Crystal  Symmetry  Method  Remark  Energy of mixing from Bi4STe5 and Bi4SSe5 in the Cm structure [meV/atom]
monoclinic Bi₄STeSe₄  Cm  r2SCANh  doubtful: it includes the strain energy of another functional's geometry  -3.202
monoclinic Bi₄STe₄Se  Cm  PBEsol+D3(BJ)  doubtful: it includes the strain energy of another functional's geometry  -9.774